Calculated properties

At the HSE level, Br2 Cl1 I3 Rb2 Zr1 (space group Cm) (+1% [001] uniaxial strain) shows a theoretical energy gap of 2.95 eV. At the BLYP level, LiFeF6 (space group P312) shows a max. atomic spin moment m_s of 2.137 μB. According to GGA-PBEsol, Hf2 Rh1 Zr1 (space group P4/mmm) has a D(E) averaged from about 0.2 eV below to about 0.2 eV above E_F of 0.920 states/eV per atom, a Voigt–Reuss–Hill shear modulus of 53.84 GPa, a Hill Young's modulus E_H of 142.6 GPa, an elastic stiffness constant C11 of 198.5 GPa, an elastic stiffness constant C12 of 122.5 GPa and an elastic stiffness constant C13 of 101.9 GPa. At the GGA-PBEsol level, Ru2CuAl3 (space group Cmmm) shows a D(E) averaged from about 0.2 eV below to about 0.2 eV above E_F of 0.316 states/eV per atom, a Voigt–Reuss–Hill shear modulus of 103.8 GPa, a Hill Young's modulus E_H of 262.8 GPa, a Hill-averaged Poisson ratio of 0.267, a polycrystalline longitudinal elastic wave velocity v_l of 6.660 km/s and a polycrystalline transverse sound velocity of 3.756 km/s.